Crystal  Space group  Functional  Electronic DOS in a window of about ±0.2 eV centered on the Fermi energy [states/eV per atom]  Mean Fermi velocity ⟨v$_F$⟩ [10⁵ m/s]  Spin polarisation near the Fermi level [%]  Highest spin magnetic moment among all atomic sites [μB]
CoNiCuAl  P4mm  DFT-PBEsol  0.893  2.430  -53.95  1.452